{"formula": "indium monosulfide (InS)", "case": "nanosheet, -2.4% uniaxial strain along the shortest lattice vector", "xc": "PBEsol", "electron effective mass [m_0]": 0.24}
{"formula": "kappa-alumina", "case": "+1.5% [001]/[010] shear strain", "xc": "PBE", "electron effective mass [m_0]": 0.37}
{"formula": "Sn2HfTiO6", "sg": "Amm2", "case": "ε_[001] = -2.4%, uniaxial", "xc": "LAK", "electron effective mass [m_0]": 1.18}
{"formula": "ScAlB2N4", "sg": "P3m1", "xc": "PBEsol", "electron effective mass [m_0]": 1.12}
{"formula": "SnGeSeS3", "sg": "P1", "xc": "PBEsol", "electron effective mass [m_0]": 0.29}
{"formula": "SnHf2N4", "sg": "Imma", "xc": "LDA", "electron effective mass [m_0]": 0.30}
{"formula": "Na4SrSe2I2", "sg": "P4/mmm", "xc": "PBEsol", "electron effective mass [m_0]": 0.27}
{"formula": "Cs2In2Br3Cl3", "sg": "Fmm2", "xc": "LDA", "electron effective mass [m_0]": 0.22}
{"formula": "sodium lanthanum titanate (NaLaTi2O6)", "sg": "P4/mmm", "case": "+1.12% [110]/[001] shear strain", "xc": "PBEsol", "remark": "doubtful", "electron effective mass [m_0]": 0.60}
{"formula": "Na3Li2F5", "sg": "R-3m", "case": "ε_[0001] = +4.5%, uniaxial", "xc": "PBEsol", "electron effective mass [m_0]": 0.67}
{"formula": "BaSrHfPbO6", "sg": "F-43m", "case": "same cell size and shape as BaSrHfTiO6", "xc": "PBE", "remark": "doubtful", "electron effective mass [m_0]": 0.42}
{"formula": "Zn6S2SeTe3", "sg": "Cm", "xc": "LDA", "electron effective mass [m_0]": 0.12}
{"formula": "lithium indium oxide (LiInO2)", "sg": "I41/amd", "case": "(001) plane strained biaxially by +3%", "xc": "PBEsol+D3(BJ)", "electron effective mass [m_0]": 0.31}
{"formula": "Sb2Se2Te", "case": "nanosheet, +0.75% in-plane uniaxial strain perpendicular to the shortest lattice vector", "xc": "PBE", "electron effective mass [m_0]": 0.10}
{"formula": "RbTlBi2O4", "sg": "C2", "case": "ε_[100] = +1%, uniaxial", "xc": "PBE+D3(BJ)", "remark": "doubtful: the k-points may have missed a band edge, or a crossing of bands", "electron effective mass [m_0]": 0.61}
{"formula": "Cd2ZnCl6", "sg": "C2/m", "case": "+1.6% (010) biaxial strain, out-of-plane dimension fixed", "xc": "optB86b-vdW", "electron effective mass [m_0]": 0.38}
{"formula": "GaAlB2P4", "sg": "Pmm2", "xc": "LDA", "electron effective mass [m_0]": 0.36}
{"formula": "W4Se5Te3", "sg": "P3m1", "case": "-0.5% uniaxial strain along [1-100]", "xc": "RPBE", "remark": "doubtful", "electron effective mass [m_0]": 0.45}
{"formula": "clinopyroxene calcium magnesium metasilicate", "case": "(001) plane strained biaxially by -2%", "xc": "PBEsol", "electron effective mass [m_0]": 0.44}
{"formula": "lithium aluminum disulfide (LiAlS2)", "sg": "P3m1", "xc": "PBEsol", "electron effective mass [m_0]": 0.26}
{"formula": "Ba2ZrPbO6", "sg": "I4/m", "xc": "optB88-vdW", "electron effective mass [m_0]": 0.34}
{"formula": "titanium dioxide (TiO2)", "sg": "P3221", "xc": "PBEsol", "electron effective mass [m_0]": 1.15, "experiment": "TiO2 (anatase, I41/amd): electron mass = 1 m_e (smallest effective mass, slightly oxygen-deficient)"}
{"formula": "MgZn7O8", "sg": "Cm", "xc": "PBE+D3(BJ)", "electron effective mass [m_0]": 0.19}
{"formula": "ScInGa2O6", "sg": "R3", "case": "(0001) plane strained biaxially by -1.5%", "xc": "PBEsol", "electron effective mass [m_0]": 0.30}